compound & space group & case & theory & result \\
\hline
Ca2BiBr & R-3m & +2% uniaxial strain along [0001] & DFT (PBEsol) & volume 32.0 Å^3/atom \\
LuSb2O4Cl & No. 123 & +2.4% (100) biaxial strain & hybrid DFT (HSE06) & calculated lowest direct band-gap energy E$_{dir}$ 2.549 eV \\